Calculated properties

According to DFT (r2SCAN), CrFe3 [Cmmm] has an ε′(633 nm) of -1.1 and an imaginary relative permittivity (2nk) at 633 nm of 27.

At the r²SCAN+rVV10 level, CoI12Sc7 [R-3] shows an average partial charge on cobalt by Bader partitioning of -2.85 e, an average partial charge on scandium by Bader partitioning of 1.58 e and an average partial charge on iodine by Bader partitioning of -0.68 e.

According to r²SCAN shifted to the HSE06 gap, Na3O8PdRh3 [R-3m] has a long-wavelength limit of the optical refractive index n_∞ of 2.47, a high-frequency dielectric constant of 6.10, an index of refraction n for 589 nm light of 2.89, a zero-frequency electronic birefringence Δn(0) of 0.511, a refractive-index anisotropy at 589 nm of 0.723 and an E_onset (direct absorption, α = 1/μm) of 2.14 eV.

According to r²SCAN shifted to the HSE06 gap, Ag4P10Pb [R3m] has a long-wavelength limit of the optical refractive index n_∞ of 3.33, a high-frequency dielectric constant of 11.1, an index of refraction n for 589 nm light of 4.31, a zero-frequency electronic birefringence Δn(0) of 0.033, a refractive-index anisotropy at 589 nm of 0.325 and an E_onset (direct absorption, α = 1/μm) of 1.79 eV.